outward diffusion of H at the Cu(111) surface, 2.0 H atoms/nm², from its most stable site 2.15 to 4.3 Å deep to that up to 2.15 Å deep, no tunneling by rev-vdW-DF2 + harmonic transition-state theory → rate constant at 200 °C expressed as log₁₀(k/s⁻¹) 8.7, rate constant at 300 °C expressed as log₁₀(k/s⁻¹) 9.4, rate constant at 400 °C expressed as log₁₀(k/s⁻¹) 9.9
inward diffusion of H at the stepped Ru(10-15) surface, 1.0 H atoms/nm², from its most stable site on the surface to that up to 2.15 Å deep, no tunneling by r2SCAN+rVV10 + harmonic transition-state theory on rescaled rev-vdW-DF2 geometries and vibrations → rate constant at 200 °C expressed as log₁₀(k/s⁻¹) -1.6, rate constant at 300 °C expressed as log₁₀(k/s⁻¹) 0.9, rate constant at 400 °C expressed as log₁₀(k/s⁻¹) 2.7